First-principles data

the reaction TaBr5* + SiH3* → TaBr4* + SiH3Br* on Si-terminated TaSi2(10-12) by r2SCAN+rVV10//rev-vdW-DF2 (remark: this method puts whole depositions too far uphill) => reaction energy at infinite separation of the adsorbed species 0.49 eV
monoclinic hafnia, Zr_Hf, charge -1, spin 1/2, about C1 symmetry, nucleus: Hf with 7 O at 2.06 to 2.25 Å, 3.41 Å from the atom with the most spin by HSE06 (remark: hardly checked against measurements for such a metal; the orbital term is left out, and may be large; the isotropic part lacks core polarization) => ¹⁷⁷Hf principal hyperfine coupling constant (smallest in magnitude) 11.5 MHz, intermediate-magnitude principal value of the ¹⁷⁷Hf hyperfine tensor 13.4 MHz, largest-magnitude principal value of the ¹⁷⁷Hf hyperfine tensor 13.8 MHz